First-principles data

r²SCAN gives BaScZn4 [P6/mmm, No. 191] an electrons per atom (filled shells, Ba 5p) of 6.0, a band centre from the Fermi level (filled shells, Ba 5p) of -14.03 eV, an electrons per atom (filled shells, Sc 3d) of 2.3, a band centre from the Fermi level (filled shells, Sc 3d) of -1.60 eV, an electrons per atom (filled shells, Zn 3d) of 10 and a band centre from the Fermi level (filled shells, Zn 3d) of -7.22 eV.
r²SCAN gives FrLa(SeO4)2 [P-3, No. 147] a formation energy of -1.67 eV/atom.
r²SCAN gives Sc2Zn4Al3 [Cmce, No. 64] a reflectance (450 nm) of 55 %, a reflectance (550 nm) of 57 %, a reflectance (633 nm) of 60 % and a reflectance (650 nm) of 60 %.
r²SCAN+rVV10 predicts that AuSn5Sb4 [I4/mmm] has a formation energy of 0.01 eV/atom.
r²SCAN gives V2Ru5SiB2 [P4/mbm] a states at the Fermi level of 0.33 per eV per atom.
r²SCAN+rVV10 gives MnNb3Se8 [P-6m2, No. 187] a nearest neighbours (Mn–Se) of 2.48 Å and a nearest neighbours (Nb–Se) of 2.61 Å.
r²SCAN gives KTlSeO3 [P-3m1] a distance to the next valence band of 0.02 eV.
r²SCAN+U gives Fe(BF4)F [C2/c, No. 15] a field gradient Vzz (Fe) of 11.3 ×10²¹ V/m², a field gradient's asymmetry (Fe) of 0.05, a field gradient Vzz (B) of 0.052 ×10²¹ V/m², a field gradient's asymmetry (B) of 0.53, a quadrupole coupling size (B) of 0.051 MHz and a highest NQR line (B) of 0.027 MHz.